Simulation summary

1. PaSe2Br (P21/m, #11): HSE06 computed lowest direct bandgap 1.15 eV